When Cu1 Nd1 O2 (space group R-3m) is calculated with PBE, the net moment is 0.75 μB/atom.
We ran PBE on Fe1 Ni3 (space group I4/mmm) and found that its net moment is 1.14 μB/atom. As measured, Fe1 Ni3 (Cu3Au type, Pm-3m) has a saturation moment per atom of 1.2 μB (0 K, ordered state).
We ran PBE on Bi2MnFeO6 (space group P4/mmm) (at 8 GPa) and found that its net moment is 0.62 μB/atom.
We ran PBE on IrMn (space group P4/mmm) (remark: doubtful) and found that its net moment is 0.54 μB/atom.
We ran PBE on Cu1 Mg4 O5 (space group I4/m) and found that its net moment is 0.10 μB/atom.
We ran PBE on orthorhombic MnP (uniaxially strained by +3% along [010]) and found that its net moment is 0.73 μB/atom. In experiments on unstrained MnP (Pnma), the saturation moment per atom is 0.65 μB (saturation moment per Mn atom).
We ran MS2 on La2TiGaO6 (space group P4/mmm) and found that its net moment is 0.07 μB/atom.
When La1 Lu2 O6 Ti1 (space group P3m1) is calculated with PBEsol, the net moment is 0.10 μB/atom.
We ran PBEsol on LaMnRuSi2 (space group I-4m2) (+3% uniaxial strain along [100], other dimensions held) and found that its net moment is 0.49 μB/atom.
We ran vdW-DF-C09 on Cr3Fe3Sn2 (space group P-6m2) and found that its net moment is 0.86 μB/atom.
We ran PBE on La2FeAlO6 (space group P4/mmm) (remark: doubtful) and found that its net moment is 0.25 μB/atom.
We ran PBEsol on Co4 Fe7 Ni3 (space group P4mm) (shear strain of +0.75% between the [110] and [001] directions) and found that its net moment is 1.98 μB/atom.
When O6 Ru1 Sn1 Sr2 (space group I4/m) is calculated with PBE, the net moment is 0.20 μB/atom.
We ran PBEsol on Co1 Fe1 Mn1 Ni1 (space group Pmm2) ((001) biaxial strain, ε = -1.6%) and found that its net moment is 0.90 μB/atom. Measurements on unstrained Co1 Fe1 Mn1 Ni1 (fcc, Fm-3m) find a saturation moment per atom of 0.19 μB (as-cast, not at 0 K).
We ran PBEsol on Cu5 O7 Zn2 (space group C2/m) and found that its net moment is 0.01 μB/atom.
We ran LDA on MnFe2Ni9 (space group Cmmm) (at 9 GPa) and found that its net moment is 1.14 μB/atom.